{"compound": "tetragonal AsGeNb", "space_group": "P4/nmm, No. 129", "method": "r2SCAN", "elongation ratio of the Wulff shape": 1, "flatness of the equilibrium crystal habit": 1.298, "dominant facet family's share of the equilibrium crystal shape (ECS) area [%]": 47, "surface energy weighted by Wulff facet area fractions [J/m^2]": 1.25, "formation energy of a 5 nm nanoparticle [eV/atom]": -0.332, "Wulff crystal sphericity": 0.91}
{"compound": "monoclinic N₆Y₅Zr", "space_group": "C2/m, No. 12", "method": "the RPA on formation and cohesion (on r²SCAN's orbitals)", "atomisation energy per atom within the random phase approximation (RPA) [eV/atom]": 6.58}
{"compound": "rhombohedral Bi₆O₈S", "space_group": "R3̄, No. 148", "method": "HSE06", "calculated VBM–CBM gap [eV]": 2.97}
{"compound": "BaIn2Te4", "space_group": "Cccm", "method": "derived from HSE06, and from the study of doping limits (r²SCAN+rVV10, against HSE06's band edges)", "Fermi energy range ΔE_F between the two doping limits [eV]": 1.73}
{"compound": "monoclinic AlBiCd₂O₆", "space_group": "P2₁/c, No. 14", "method": "HSE06", "calculated smallest direct gap [eV]": 2.07}
{"compound": "cubic Co₂CrGa", "space_group": "Fm3̄m, No. 225", "method": "r2SCAN", "G-modulus [GPa]": 94, "Young's modulus E [GPa]": 247}
{"compound": "rhombohedral InSeSn", "space_group": "R3̄m, No. 166", "method": "r²SCAN+rVV10", "energy per unit area required to peel a layer from the bulk [meV/Å²]": 17.0, "non-dispersion part of the exfoliation energy [meV/Å²]": 4.93}
{"compound": "monoclinic Co₄GaY₄", "space_group": "C2/m, No. 12", "system": "temperature: 1600", "method": "PET-OMat, by classical dynamics at 300 K", "coefficient of linear thermal expansion (CLTE) at 300 K from MD simulations using a universal machine-learning potential [10⁻⁶/K]": 11.3}
{"compound": "trigonal Cl₆MgZr", "space_group": "P3̄1c, No. 163", "system": "neutral chlorine vacancy", "method": "r²SCAN+rVV10", "change in net spin moment caused by a single vacancy [Bohr magnetons]": 1}
{"compound": "cubic FeMn₂Rh", "space_group": "F4̄3m, No. 216", "method": "r2SCAN", "E_form [eV/atom]": -0.16}
{"compound": "orthorhombic CdMgSSe", "space_group": "Pmn2₁, No. 31", "method": "HSE06", "E_form [eV/atom]": -1.13}
{"compound": "In17RhSe27", "space_group": "P1", "method": "r²SCAN+rVV10", "total magnetic moment per atom [Bohr magnetons per atom]": 0.00}
{"compound": "TiGeSi", "space_group": "C2/c", "system": "interstitial O", "method": "r2SCAN", "binding energy of a single interstitial O atom [eV]": 1.36, "volume change on inserting one O atom [Å3]": 8.9, "net cell magnetic moment change ΔM for one added O atom [Bohr magnetons]": 0.00}
{"compound": "cubic Ca₆HfO₈", "space_group": "Fm3̄m, No. 225", "system": "neutral oxygen vacancy, O-rich conditions", "method": "r2SCAN", "ΔE_f [eV]": 7.20}
{"compound": "HoMo6Se8", "space_group": "R-3", "system": "(01-12) surface", "method": "r2SCAN", "E_vac − E_F [eV]": 5.10}
{"compound": "orthorhombic CuKO₂Tl₂", "space_group": "Pnnm, No. 58", "method": "r²SCAN+rVV10", "density [g cm⁻³]": 6.87, "signed distance to the hull of all other phases (positive above) [meV atom⁻¹]": 39, "cohesive energy of the solid [eV/atom]": 3.43}
{"compound": "(202̄1)-oriented hexagonal ordered Hf₀.₅Zr₀.₅ surface", "space_group": "P6̄m2, No. 187", "method": "r2SCAN", "surface energy σ [J/m^2]": 1.92}
{"compound": "Th2S3-type O₃Ti₂", "method": "r²SCAN+U", "maximum atomic magnetic moment μ_max [Bohr magnetons]": 0.52, "saturation magnetization [T]": 0.00}
{"compound": "Ti4NbN4", "space_group": "I4/m", "method": "r2SCAN", "density [g cm⁻³]": 5.89, "signed distance to the hull of all other phases (positive above) [meV atom⁻¹]": 32, "cohesive energy of the solid [eV/atom]": 6.63, "density of states at the Fermi level [per eV per atom]": 0.44}
{"compound": "monoclinic Cu₁₆OS₇Se₁₆Si₈", "space_group": "Pm, No. 6", "method": "r²SCANh", "total magnetic moment per atom [Bohr magnetons per atom]": 0.00}
{"compound": "YCo2B2", "space_group": "I4/mmm", "system": "(105) surface, no spin", "method": "r2SCAN", "surface energy σ [J/m^2]": 2.30}
{"compound": "ScPdPt6", "space_group": "P4/mmm", "system": "interstitial He", "method": "r2SCAN", "binding energy of a single interstitial He atom [eV]": -4.10, "volume change on inserting one He atom [Å3]": 8.3, "net cell magnetic moment change ΔM for one added He atom [Bohr magnetons]": 0.00}
{"compound": "(0001)-oriented rhombohedral As₃Sn₄ surface", "space_group": "R3̄m, No. 166", "method": "r2SCAN", "surface energy σ [J/m^2]": 0.35}
{"compound": "orthorhombic Ba₄GaO₈Sb", "space_group": "Cmmm, No. 65", "method": "HSE06", "calculated smallest direct gap [eV]": 4.34, "calculated E_gap with SO coupling [eV]": 4.34}